First-principles data

Compound & Space group & System & Theory & E$_{surf}$ [J m⁻²] \\
\hline
dimagnesium silicate & Fddd, orthorhombic & (0 0 1) surface, 8.1 Å thick layer & DFT-r2SCAN & 1.28 \\